Simulation summary

[HSE12s+SOC] RbNaHg2Br6 in R-3, No. 148, (11-20) surface, 14.2 Å film (remark: doubtful: the cells may differ in a second way, such as a distortion that only some of them made, so their differences needn't come from the stated change): calculated energy gap = 3.6 eV
[DFT-PBEsol] K2VBr6 in Fm-3m, No. 225, (111) surface, 11.7 Å film: calculated energy gap = 0.0 eV